{"compound": "Zr2Sn", "space_group": "No. 194", "method": "LDA", "remark": "doubtful", "DOS within ~0.2 eV of EF [states/eV per atom]": 0.430}
{"compound": "WRh2(010)", "space_group": "No. 62", "system": "6.5 Å film", "method": "SOGGA", "DOS within ~0.2 eV of EF [states/eV per atom]": 1.054}
{"compound": "Ca2AgIn", "system": "(100) film, about 10 Å thick ({110} on the underlying cubic axes), with La for the outermost Ca", "method": "vdW-DF2", "remark": "doubtful", "DOS within ~0.2 eV of EF [states/eV per atom]": 0.779}
{"compound": "RuIr3Co", "system": "(001) film, about 10 Å thick (on the ordered crystal's own axes)", "method": "LDA", "DOS within ~0.2 eV of EF [states/eV per atom]": 1.251, "DOS spin polarization near EF [%]": -0.49, "maximum spin magnetic moment on a single atom [Bohr magnetons]": 1.124}
{"compound": "SrFeN2", "system": "(110) film, about 9 Å thick (on the ordered crystal's own axes), with P for the outermost N", "method": "PBEsol", "DOS within ~0.2 eV of EF [states/eV per atom]": 0.515}
{"compound": "BaCu4P2", "space_group": "R-3m", "system": "(10-11) surface, 3.4 Å film", "method": "HSE06", "DOS within ~0.2 eV of EF [states/eV per atom]": 0.253}
{"compound": "Au2AgZn", "space_group": "P4/mmm", "system": "(110) surface, 10.4 Å film", "method": "r2SCAN+SOC", "remark": "doubtful", "DOS within ~0.2 eV of EF [states/eV per atom]": 0.227}
{"compound": "Hf3Ti2C2N3", "space_group": "Imm2", "system": "(010) surface, 4.5 Å film", "method": "PBEsol", "remark": "doubtful", "DOS within ~0.2 eV of EF [states/eV per atom]": 0.353}
{"compound": "RhZn2Al6", "space_group": "No. 189", "method": "mBEEF", "DOS within ~0.2 eV of EF [states/eV per atom]": 0.336}
{"compound": "NbMoN2", "space_group": "No. 194", "method": "MS-B86bl", "DOS within ~0.2 eV of EF [states/eV per atom]": 0.268}
{"compound": "Mn2RuSn(110)", "space_group": "No. 216", "system": "6.4 Å film", "method": "HSE06", "DOS within ~0.2 eV of EF [states/eV per atom]": 0.317, "DOS spin polarization near EF [%]": 65.15, "maximum spin magnetic moment on a single atom [Bohr magnetons]": 4.255}
{"compound": "NbPd2(110)", "space_group": "No. 139", "system": "11.8 Å film", "method": "LDA", "DOS within ~0.2 eV of EF [states/eV per atom]": 0.788}
{"compound": "Y2RhAl4Ge2", "space_group": "No. 139", "method": "HSE06", "DOS within ~0.2 eV of EF [states/eV per atom]": 0.203}
{"compound": "Ti2V2Ir", "space_group": "No. 139", "method": "mBEEF", "DOS within ~0.2 eV of EF [states/eV per atom]": 0.976}
{"compound": "PdAu4Ag3(100)", "space_group": "No. 139", "system": "8.1 Å film", "method": "PBEsol", "DOS within ~0.2 eV of EF [states/eV per atom]": 0.314}
{"compound": "IrNiO4", "system": "film, in (001) orientation,, about 10 Å thick (on the ordered crystal's own axes), with N for the outermost O", "method": "PBEsol", "DOS within ~0.2 eV of EF [states/eV per atom]": 0.613, "DOS spin polarization near EF [%]": 0.98, "maximum spin magnetic moment on a single atom [Bohr magnetons]": 0.111}
{"compound": "Cs2PdAuO4(010)", "space_group": "No. 38", "system": "7.8 Å film", "method": "r2SCAN+D3(BJ)", "DOS within ~0.2 eV of EF [states/eV per atom]": 0.730}
{"compound": "BaSc2As2", "space_group": "I4/mmm", "method": "SCAN+rVV10", "DOS within ~0.2 eV of EF [states/eV per atom]": 0.943}
{"compound": "NiCu3Al3(11-20)", "space_group": "No. 160", "system": "6.7 Å film", "method": "PBEsol", "DOS within ~0.2 eV of EF [states/eV per atom]": 0.466}
{"compound": "AuAg3In(11-20)", "space_group": "No. 160", "system": "10.4 Å film", "method": "vdW-DF2", "DOS within ~0.2 eV of EF [states/eV per atom]": 0.415}
{"compound": "Ru3NiAl6(010)", "space_group": "No. 38", "system": "8.6 Å film", "method": "PBEsol", "DOS within ~0.2 eV of EF [states/eV per atom]": 0.505}
{"compound": "In3Sn(111)", "space_group": "No. 221", "system": "8.1 Å film", "method": "LDA (VWN)", "remark": "doubtful", "DOS within ~0.2 eV of EF [states/eV per atom]": 0.423}
{"compound": "L12 VRh3(311)", "system": "4.5 Å film", "method": "HSE06", "DOS within ~0.2 eV of EF [states/eV per atom]": 0.451}
{"compound": "Ti4ZnGeC2", "space_group": "No. 187", "method": "HSE06", "DOS within ~0.2 eV of EF [states/eV per atom]": 0.322}
{"compound": "SrRuAlO6", "space_group": "No. 149", "method": "LDA", "DOS within ~0.2 eV of EF [states/eV per atom]": 0.529, "DOS spin polarization near EF [%]": 11.36, "maximum spin magnetic moment on a single atom [Bohr magnetons]": 0.258}
{"compound": "CaCu2Al2(100)", "space_group": "No. 139", "system": "8.3 Å film", "method": "MS-B86bl", "remark": "doubtful", "DOS within ~0.2 eV of EF [states/eV per atom]": 0.491}
{"compound": "Zr3Se(110)", "space_group": "No. 82", "system": "7.8 Å film", "method": "HSE06", "DOS within ~0.2 eV of EF [states/eV per atom]": 0.696}
{"compound": "PtV2S6", "space_group": "No. 12", "method": "r²SCAN", "DOS within ~0.2 eV of EF [states/eV per atom]": 0.177}
{"compound": "Y2InN", "space_group": "Cmcm", "method": "mBEEF", "DOS within ~0.2 eV of EF [states/eV per atom]": 0.688}
{"compound": "LaY2RhPd2Sn3(010)", "space_group": "No. 38", "system": "6.5 Å film", "method": "HSE06", "DOS within ~0.2 eV of EF [states/eV per atom]": 0.321}
{"compound": "FePt (iron platinum)", "space_group": "No. 12", "system": "(100) surface, 17.3 Å film", "method": "vdW-DF2", "DOS within ~0.2 eV of EF [states/eV per atom]": 0.766, "DOS spin polarization near EF [%]": -57.86, "maximum spin magnetic moment on a single atom [Bohr magnetons]": 3.006}
{"compound": "Mo2C", "space_group": "P-31m", "system": "(10-10) surface, 13.5 Å film", "method": "HSE06", "DOS within ~0.2 eV of EF [states/eV per atom]": 0.551}